## K2GaH5 (space group P4/mmm)
HISS results
wavenumber of the lowest-lying optical phonon at the Brillouin zone centre (negative if imaginary): -131.1 cm^-1

## GeSe2 (space group P41212)
PET-MAD-S 1.6 (machine-learned potential) results
wavenumber of the lowest-lying optical phonon at the Brillouin zone centre (negative if imaginary): 27.96 cm^-1

## BaCaIn2N2 (space group Imma)
PET-OMAD-S (machine-learned potential) results
wavenumber of the lowest-lying optical phonon at the Brillouin zone centre (negative if imaginary): -154.5 cm^-1

## BeZnSeTe (space group P3m1), pressurized to 1 GPa
DFT-PBEsol results
remark: doubtful: the differences between the cells may be largely numerical noise or rounding
wavenumber of the lowest-lying optical phonon at the Brillouin zone centre (negative if imaginary): 56.80 cm^-1

## HfTiNiSi3 (space group Amm2)
MACE-MPA-0 (machine-learned potential) results
wavenumber of the lowest-lying optical phonon at the Brillouin zone centre (negative if imaginary): 101.8 cm^-1

## hexagonal diamond Si (space group P63/mmc), uniaxial [0001] strain of +0.5%
WC results
wavenumber of the lowest-lying optical phonon at the Brillouin zone centre (negative if imaginary): 93.80 cm^-1

## In8PAs5Sb2 (space group R3m)
PET-OMAD-S+D3(BJ) (machine-learned potential) results
remark: metallic, and in good metals electrons carry most of the heat; the lattice part leaves out scattering by electrons, so may be too high
wavenumber of the lowest-lying optical phonon at the Brillouin zone centre (negative if imaginary): 19.58 cm^-1
lattice thermal conductivity (κxx + κyy + κzz)/3 at 300 K: 4.997 W/m·K
κph(300 K) perpendicular to the c axis: 5.564 W/m·K
κL along the c axis at 300 K: 3.865 W/m·K
isotropic average of the lattice thermal conductivity tensor at 300 K in the absence of isotopic disorder: 5.004 W/m·K

## BNbO4 (space group F-43m)
DFT-PBEsol results
wavenumber of the lowest-lying optical phonon at the Brillouin zone centre (negative if imaginary): 36.25 cm^-1
orientationally averaged electronic relative permittivity εr,∞: 2.833
long-wavelength index of refraction (isotropic average): 1.683
signed birefringence (nε − nω): 0.000

## ScAg3As2O8 (space group C2/m)
hybrid DFT (HSE06) results
wavenumber of the lowest-lying optical phonon at the Brillouin zone centre (negative if imaginary): 15.35 cm^-1

## PbZnSSe (space group P63mc)
r²SCAN+rVV10 results
wavenumber of the lowest-lying optical phonon at the Brillouin zone centre (negative if imaginary): 19.63 cm^-1

## KInSe2 (space group P-3m1)
PET-OMAD-S (machine-learned potential) results
wavenumber of the lowest-lying optical phonon at the Brillouin zone centre (negative if imaginary): 85.85 cm^-1

## ilmenite-type MgSnO3 (space group R-3)
DFT (LDA) results
wavenumber of the lowest-lying optical phonon at the Brillouin zone centre (negative if imaginary): 153.7 cm^-1

## quaternary Heusler CrFeCoGa (space group F-43m)
PET-OMat-S (machine-learned potential) results
wavenumber of the lowest-lying optical phonon at the Brillouin zone centre (negative if imaginary): 199.3 cm^-1

## Mg2C (space group Fm-3m), +2.25% biaxial strain in the (110) plane, other dimensions held
DFT (r2SCAN) results
wavenumber of the lowest-lying optical phonon at the Brillouin zone centre (negative if imaginary): 351.9 cm^-1
orientationally averaged electronic relative permittivity εr,∞: 8.116
long-wavelength index of refraction (isotropic average): 2.849

## Mg2OS (space group Pmmn), pressurized to 2 GPa
DFT-PBEsol results
wavenumber of the lowest-lying optical phonon at the Brillouin zone centre (negative if imaginary): 121.0 cm^-1
lattice thermal conductivity (κxx + κyy + κzz)/3 at 300 K: 10.11 W/m·K
isotropic average of the lattice thermal conductivity tensor at 300 K in the absence of isotopic disorder: 10.46 W/m·K

## LuNbSi (space group P4/nmm)
HISS results
wavenumber of the lowest-lying optical phonon at the Brillouin zone centre (negative if imaginary): 95.26 cm^-1